First-principles data

In the lab, Bi2Ge3Te6 (R-3m) shows a formation enthalpy of -234 kJ/mol. We ran r²SCAN+rVV10 on Bi2Ge3Te6 [Cm] and found that its E_form is -0.13 eV atom⁻¹.